Calculated properties

Compound, System, Theory, Remark, "Log10 of the Eyring rate per bond in s⁻¹ (80 °C, 1 mol/L of etchant)"
AcOOH-mediated oxidation of the silicon model compound Si(SiH3)3–SiH3 at its Si–Si bond in water, "oxidation by a one-step mechanism, 1 mol dm⁻³ etchant, 3 explicit water molecules added", r²SCAN-D4/SMD//B3LYP-D4, this method missed its lab check; the change with temperature is unreliable, 1.1
splitting of Sc(OH)2(H2O)-OSc(OH)2(H2O) (Sc2O3 model cluster) at the Sc–O bond by H2O2 (its O–O bond remaining unbroken) under aqueous conditions, "3 additional explicit waters, etchant concentration 1 mol/L, via initial coordination of the entering group to the metal", ωB97M-V/C-PCM//B3LYP-D4, "this method missed its lab check; the change with temperature is unreliable; the metal has fewer neighbors than in many solids, so may react far more easily than its film; the metal may hold too few waters; ωB97M-V's barriers on metals are below measured ones; forms with a further bridge, which can be much lower, were left out", 5.9
the aqueous cleavage of the P-O bond of PO(OH)2-OSi(OH)3 (a cluster model of phosphosilicate glass) by HF, "3 further explicit waters, etchant at 1 mol/L, associative path", ωB97M-V/C-PCM//B3LYP-D4, this method missed its lab check; the change with temperature is unreliable, -4.7
Si-O bond scission in Si(OH)3-OSn(OH)3 (Sn silicate cluster model) by aqueous F⁻, "3 extra explicit H2O, [etchant] = 1 M, associative pathway", ωB97M-V/C-PCM//B3LYP-D4, "this method missed its lab check; the change with temperature is unreliable; the metal has fewer neighbors than in many solids, so may react far more easily than its film; the metal may hold too few waters; forms with a further bridge, which can be much lower, were left out", 3.5